Calculated properties

| formula | space group | system | method | result |
|---|---|---|---|---|
| Li10Lu10O19 | P2 | (010) surface | r2SCAN | surface energy 0.78 J/m² |
| La2Ti2Sn2C | I4/mmm | - | r2SCAN | net moment 0.28 μB per atom |